## the gas-phase abstraction MoO2Br2 + SiCl3 → MoO2Br + SiBrCl3
PW6B95-D3(BJ)//ωB97X-D3(BJ) results
remark: the same calculation in ωB97M-V missed its lab check on transition metals' reaction enthalpies
H(products) − H(reactants) at 298 K: -28.0 kJ/mol

## gas-phase oxidative addition of HI to RhCl(PF₃) to form RhHClI(PF₃)
r²SCAN-D4//ωB97X-D3(BJ) results
remark: the same calculation in ωB97M-V missed its lab check on transition metals' reaction enthalpies
H(products) − H(reactants) at 298 K: -197.2 kJ/mol

## gas-phase protolysis Ru(EtCp)(dmpd) + CH3OH → Ru(CH3O)(EtCp) + Hdmpd, Hdmpd: 2,4-dimethyl-1,3-pentadiene, dmpd: 2,4-dimethylpentadienyl
PBE0-D3(BJ)//ωB97X-D3(BJ) results
remark: the same calculation in ωB97M-V missed its lab check on transition metals' reaction enthalpies
H(products) − H(reactants) at 298 K: 176.1 kJ/mol

## gas-phase reaction TeH(vinyl) → TeH2 + C2H2
ωB97M-V//PBE0-D3(BJ) results
remark: not checked against measurements
molar enthalpy of reaction, Δ_rH_m, at 298 K: 137.3 kJ/mol
Gibbs free energy of reaction at 298 K and 1 bar: 101 kJ/mol
Gibbs free energy of reaction at 500 K and 1 bar: 75 kJ/mol
Gibbs free energy of reaction at 700 K and 1 bar: 50 kJ/mol

## gas-phase reaction GaCp + H2O → Ga(OH) + CpH
r²SCAN-D4//PBE0-D3(BJ) results
remark: not checked against measurements
molar enthalpy of reaction, Δ_rH_m, at 298 K: 51.0 kJ/mol

## gas-phase reaction Si(CH3)3(N(CH3)2) + Si(NH2)(OSiH3)3 → Si(CH3)3(NH2) + Si(OSiH3)3(N(CH3)2), second reactant: a molecular model of an amino group on oxide; surface modeled: silicon oxynitride
PBE0-D3(BJ)//ωB97X-D3(BJ) results
remark: not checked against measurements
H(products) − H(reactants) at 298 K: -3.7 kJ/mol

## the gas-phase insertion TiF4 + SiF2 → Ti(SiF3)F3
r²SCAN-D4//ωB97X-D3(BJ) results
remark: the same calculation in ωB97M-V missed its lab check on transition metals' reaction enthalpies
H(products) − H(reactants) at 298 K: -85.0 kJ/mol

## gas-phase reaction ZnH(vinyl) → Zn + C2H4
CCSD(T)//PBE0-D3(BJ) results
remark: not checked against measurements
molar enthalpy of reaction, Δ_rH_m, at 298 K: -21.8 kJ/mol

## gas-phase reaction cyclo[C(CH3)(SiCl3)CHCHCHCH] → MeCp + SiCl3
r²SCAN+rVV10//PBE0-D3(BJ) results
remark: not checked against measurements
298 K enthalpy of reaction: 264.6 kJ/mol

## the gas-phase reaction Ru(EtCp)2 → Ru(EtCp) + EtCp
optB88-vdW//PBE0-D3(BJ) results
remark: not checked against measurements
298 K enthalpy of reaction: 556.3 kJ/mol

## the gas-phase silylation MoOCl3 + SiHCl3 → MoO(SiCl3)Cl2 + HCl
CCSD(T)//ωB97X-D3(BJ) results
remark: not checked against measurements
H(products) − H(reactants) at 298 K: 54.8 kJ/mol

## gas-phase reaction TiF4 + SiH4 → TiHF3 + SiH3F
CCSD(T)//PBE0-D3(BJ) results
remark: not checked against measurements
molar enthalpy of reaction, Δ_rH_m, at 298 K: 71.5 kJ/mol

## gas-phase reaction SiH3(iPr) → SiH4 + propene
ωB97M-V//PBE0-D3(BJ) results
remark: not checked against measurements
molar enthalpy of reaction, Δ_rH_m, at 298 K: 109.4 kJ/mol
Gibbs free energy of reaction at 298 K and 1 bar: 67 kJ/mol
Gibbs free energy of reaction at 500 K and 1 bar: 38 kJ/mol
Gibbs free energy of reaction at 700 K and 1 bar: 10 kJ/mol

## gas-phase reaction cod → cyclo[CH2CH2CHCHCH2CHCHCH] + H, cod: 1,5-cyclooctadiene
rev-vdW-DF2//PBE0-D3(BJ) results
remark: not checked against measurements
298 K enthalpy of reaction: 344.1 kJ/mol

## the gas-phase reaction WOCl → WCl + O
ωB97M-V//PBE0-D3(BJ) in PySCF results
remark: not checked against measurements
298 K enthalpy of reaction: 700.3 kJ/mol

## gas-phase reaction SiMe2(NMe2)2 + H2O → SiMe(NMe2)2(OH) + CH4
r²SCAN-D4//PBE0-D3(BJ) results
molar enthalpy of reaction, Δ_rH_m, at 298 K: -118.6 kJ/mol